PBE+D3(BJ) run on 10H-PbI2 finished: a-axis length = 4.557 Å, unit-cell edge length c = 34.93 Å, density = 6.093 g/cm3, average nearest-neighbor distance = 3.240 Å, average layer spacing d_avg = 6.986 Å; vs lab value: PbI2 (P-3m1): density 6.16 g/cm³ (specific gravity)
PBE run on Si3CGe2 (space group No. 119), (100) surface, 7.2 Å film finished: E_vac − E_F = 4.60 eV